Compound  Symmetry  Case  Functional  Result
AgGeSb  P63mc  on the lattice of NaGeSb  HSE06  mean density of states in a window of roughly ±0.2 eV centred on EF 0.187 states/eV per atom
VWSe2Te2  P3m1  -  rVV10  mean density of states in a window of roughly ±0.2 eV centred on EF 0.245 states/eV per atom; spin polarisation of the electronic states near the Fermi level -45.37 %; G_VRH 25.76 GPa; isotropic Young's modulus in the Voigt–Reuss–Hill (VRH) scheme 64.30 GPa; elastic constant C11 126.4 GPa; elastic constant C12 33.92 GPa